Simulation summary

[WC] InSnTe2 (P4/mmm), (001)-plane biaxial strain: +1%: density of electronic states g(E) within roughly 0.2 eV on either side of the Fermi level = 0.428 states/eV per atom, ⟨vF⟩ = 5.905 10⁵ m/s